Simulation summary

## cubic BeTe [F-43m, No. 216], +1% uniaxial strain along [111]
DFT-PBEsol results
hole conductivity effective mass (directional harmonic mean): 0.278 mₑ
shear modulus (VRH average): 40.98 GPa
polycrystalline Young's modulus (Hill): 99.97 GPa
strain energy E_s: 0.717 meV/atom
stress along the uniaxial loading direction (positive for tension): 1.184 GPa

## tetragonal GaBP2 [P-4m2, No. 115]
DFT-PBE results
hole conductivity effective mass (directional harmonic mean): 0.244 mₑ

## B1 BaS, -1% biaxial strain in the (001) plane
GLLB-SC results
remark: doubtful
hole conductivity effective mass (directional harmonic mean): 0.651 mₑ

## cubic NaZnF3 [Pm-3m, No. 221]
DFT-PBE results
remark: doubtful
hole conductivity effective mass (directional harmonic mean): 1.328 mₑ